Q: What does DFT-r2SCAN give for $\mathrm{Mn_{Ga}}$ in monoclinic InGaZnO$_{4}$ (IGZO) (space group P2/m, monoclinic) (with its cations ordered, net spin 4 μB at charge 0 and 5 μB at charge -1) (remark: one charge would lose its carrier to a band; such barriers missed their lab check, and real ones can be far lower)?
A: The classical activation energy for electron capture at charge 0, from the CC diagram is 0.63 eV.

Q: What does HISS give for interstitial Co in monoclinic HfO2 (space group P21/c) (net spin 1 μB at charge +2 and 2 μB at charge +1) (remark: a lower electronic state was found; such barriers missed their lab check, and real ones can be far lower)?
A: The classical activation energy for electron capture at charge +2, from the CC diagram is 0.43 eV and the Marcus barrier for electron capture in charge state +2 is 0.39 eV.

Q: What does DFT-HSE06 give for Sn on Si's site next to interstitial H in diamond cubic Si (space group Fd-3m) (net spin 1 μB at charge 0 and 0 μB at charge -1) (remark: one charge is never the lowest (negative U); from an extrapolated curve; such barriers missed their lab check, and real ones can be far lower)?
A: The classical activation energy for electron capture at charge 0, from the CC diagram is 0.43 eV and the classical h⁺ capture barrier (CCD curve crossing, q$_{initial}$ = -1) is 1.37 eV.

Q: What does DD-r2SCAN give for $\mathrm{Ir_{Si}}$ in alpha-quartz silicon dioxide (net spin 1 μB at charge +2 and 0 μB at charge +1) (remark: the carrier changes its orbital on the way; from an extrapolated curve; such barriers missed their lab check, and real ones can be far lower)?
A: The classical h⁺ capture barrier (CCD curve crossing, q$_{initial}$ = +1) is 0.00 eV.

Task: estimate the DFT-HSE06 result for $\mathrm{Sb_{N}}$ in GaN (gallium(III) nitride) (net spin 1 μB at charge +1 and 0 μB at charge 0) (remark: such barriers missed their lab check, and real ones can be far lower).
Answer: classical activation energy for electron capture at charge +1, from the CC diagram 1.24 eV, Marcus barrier for electron capture in charge state +1 1.56 eV and Marcus activation energy for hole capture by the defect in charge state 0 0.11 eV

Q: What does DD-r2SCAN give for $\mathrm{Cd_{Si}}$ in β-silicon nitride (net spin 1 μB at charge +1 and 2 μB at charge 0) (remark: the spin is unsure; a lower electronic state was found; one vibration describes it poorly; from an extrapolated curve; such barriers missed their lab check, and real ones can be far lower)?
A: The classical h⁺ capture barrier (CCD curve crossing, q$_{initial}$ = 0) is 0.43 eV.

Task: estimate the DFT-r2SCAN result for $\mathrm{Os_{Al}}$ in alpha-aluminium oxide (net spin 1 μB at charge 0 and 0 μB at charge -1) (remark: such barriers missed their lab check, and real ones can be far lower).
Answer: classical activation energy for electron capture at charge 0, from the CC diagram 0.89 eV, Marcus barrier for electron capture in charge state 0 0.77 eV and Marcus activation energy for hole capture by the defect in charge state -1 2.19 eV

Q: What does HISS give for $\mathrm{Ir_{i}}$ in 4H-silicon carbide (net spin 1 μB at charge +2 and 0 μB at charge +1, in a metastable form at charge +1) (remark: one charge is never the lowest (negative U); a lower electronic state was found; such barriers missed their lab check, and real ones can be far lower)?
A: The classical h⁺ capture barrier (CCD curve crossing, q$_{initial}$ = +1) is 0.87 eV and the Marcus activation energy for hole capture by the defect in charge state +1 is 0.43 eV.